Computed values

Task: estimate the r2SCAN+rVV10 result for SiGeS2Se2 (No. 164) (remark: without LO-TO splitting).
Answer: ω_max(Γ) 528 cm^-1

Q: What does optB86b-vdW give for VWSiGe3 (No. 38)?
A: The DOS near EF (about ±0.2 eV) is 0.383 states/eV per atom.